Within DFT (LDA), NaCl-type MgO with 4 Be substituted for Mg per 16 formula units (one quasi-random cell, (001) film clamped to the lattice of VN, space group P1, pseudocubic axes a ≤ b) (remark: the same calculation in r2SCAN+rVV10 missed its lab check; the film keeps a shear from its dopants' order; r2SCAN+rVV10 missed a lab check of how strain shifts anatase's soft mode) is found to have a relative weight of the soft mode in the phonon part of the permittivity (E ∥ a) of 0.10.
Within r²SCAN+rVV10, TiO2:La,F (rutile, 1 La_Ti + 1 F_O in 8 f.u.) (lowest arrangement found, stress-free, space group P1, the ideal rutile cell's axes a ≤ b) (remark: this method missed its lab check; the rutile cell is partly reconstructed; the cell is polar, so this may be a frozen ferroelectric's response; undoped rutile TiO2 comes out much too soft) is found to have a relative weight of the soft mode in the phonon part of the permittivity (E ∥ a) of 0.26 and a fractional soft-mode contribution to ε_ion along b of 0.22.